aqueous cleavage of the Si-O bond of Si(OH)-O at a corner of the cube Si8O12, whose other corners bear H (a cluster model of SiO2) by HF with H3O⁺, 3 additional explicit water molecules, 1 M preassociated etchant, associative pathway by ωB97M-V/C-PCM//B3LYP-D4 (remark: this method missed its lab check; the change with temperature is unreliable) => log10 of the Eyring rate per bond in s⁻¹ (80 °C, 1 mol/L of preassociated etchant) -2.7